r²SCAN predicts that a (112)-oriented NbV2B4 surface (space group Immm) (B termination above VB) has an outer atoms move out from slab middle (B) of -0.11 Å.